Simulation summary

When V_Al[0] (12-fold site) in Ti2CoAl2 [I4mm, tetragonal] (25-atom supercell) is calculated with r2SCAN, the avg. 1NN radial relaxation around the defect (+ outward, − inward) is 0.010 Å and the maximum displacement of a host atom from its unrelaxed position is 0.057 Å. We ran r2SCAN on V_Te[0] (site 1 of 2) in ordered CdS0.4Te0.6 [Imm2, orthorhombic] (30-atom supercell) and found that its avg. 1NN radial relaxation around the defect (+ outward, − inward) is -0.400 Å and its maximum displacement of a host atom from its unrelaxed position is 0.825 Å. When Ti_W[0] in TiNbWAl [F-43m, cubic] (32-atom supercell) is calculated with r2SCAN, the avg. 1NN radial relaxation around the defect (+ outward, − inward) is 0.025 Å and the maximum displacement of a host atom from its unrelaxed position is 0.030 Å. We ran r2SCAN on Br_Cl[0] in Sr3AsClBr2 [P4/mmm, tetragonal] (28-atom supercell) and found that its avg. 1NN radial relaxation around the defect (+ outward, − inward) is 0.066 Å and its maximum displacement of a host atom from its unrelaxed position is 0.066 Å. We ran r2SCAN on a neutral Sb vacancy (site 4 of 5) in In3GaAlSb5 [Imm2] (30-atom cell) and found that its avg. 1NN radial relaxation around the defect (+ outward, − inward) is -0.233 Å and its maximum displacement of a host atom from its unrelaxed position is 1.055 Å. We ran r²SCAN+D3(BJ) on V_Se[0] (site 3 of 3) in ordered Hf0.5Zr0.5S1.25Se0.75 [Pm, monoclinic] (24-atom supercell) and found that its avg. 1NN radial relaxation around the defect (+ outward, − inward) is 0.051 Å and its maximum displacement of a host atom from its unrelaxed position is 0.123 Å. We ran PBEsol on Vac_V[0] in Nb2V3Fe [P63/mmc, hexagonal] (36-atom supercell) and found that its avg. 1NN radial relaxation around the defect (+ outward, − inward) is -0.090 Å and its maximum displacement of a host atom from its unrelaxed position is 0.161 Å. When Sb_As[0] in ordered Ga0.5Al0.5As0.25Sb0.75 [Pmm2, orthorhombic] (32-atom supercell) is calculated with r2SCAN, the avg. 1NN radial relaxation around the defect (+ outward, − inward) is 0.143 Å and the maximum displacement of a host atom from its unrelaxed position is 0.157 Å. When a neutral Co vacancy in Ti2WCo [P4/mmm] (32-atom cell) is calculated with r2SCAN, the avg. 1NN radial relaxation around the defect (+ outward, − inward) is -0.035 Å and the maximum displacement of a host atom from its unrelaxed position is 0.053 Å. We ran r2SCAN on Ti_Ta[0] in TiTa2Mo5 [I4/mmm, tetragonal] (32-atom supercell) and found that its avg. 1NN radial relaxation around the defect (+ outward, − inward) is -0.004 Å and its maximum displacement of a host atom from its unrelaxed position is 0.015 Å. When V_Na[0] in NaPSe3 [P-1, triclinic] (30-atom supercell) is calculated with PBEsol, the avg. 1NN radial relaxation around the defect (+ outward, − inward) is -0.040 Å and the maximum displacement of a host atom from its unrelaxed position is 0.212 Å. When Si_Pd[0] in La2PdSi3 [Fmmm, orthorhombic] (24-atom supercell) is calculated with r2SCAN, the avg. 1NN radial relaxation around the defect (+ outward, − inward) is 0.019 Å and the maximum displacement of a host atom from its unrelaxed position is 0.048 Å. We ran r2SCAN on Sn_Si[0] (site 5 of 6) in ordered Sn0.0625Ge0.5625Si0.375 [R3m, rhombohedral] (48-atom supercell) and found that its avg. 1NN radial relaxation around the defect (+ outward, − inward) is 0.170 Å and its maximum displacement of a host atom from its unrelaxed position is 0.176 Å. When a neutral Ag vacancy (3-fold site) in Ag3PtF7 [Cm] (33-atom cell) is calculated with PBEsol, the avg. 1NN radial relaxation around the defect (+ outward, − inward) is -0.044 Å and the maximum displacement of a host atom from its unrelaxed position is 0.230 Å. We ran r²SCAN+D3(BJ) on V_S[0] (site 5 of 9) in ordered Hf0.8Zr0.2S1.8Te0.2 [P3m1, trigonal] (45-atom supercell) and found that its avg. 1NN radial relaxation around the defect (+ outward, − inward) is 0.345 Å and its maximum displacement of a host atom from its unrelaxed position is 0.363 Å. When Pd_Ag[0] in PdAg2F6 [P-31m, trigonal] (27-atom supercell) is calculated with r2SCAN, the avg. 1NN radial relaxation around the defect (+ outward, − inward) is -0.130 Å and the maximum displacement of a host atom from its unrelaxed position is 0.201 Å.